With r2SCAN meta-GGA, we obtain for CaSc₂O₄ in #62 (uniaxial strain ε = +4.5% along [010]) a mean electron mass of 1.04 m_e.
With r²SCAN+D3(BJ), we obtain for C₄HN₅ in #14 a shortest distance from H to its first shell of neighbours of 1.023 Å and a longest distance from H to its first shell of neighbours of 1.023 Å.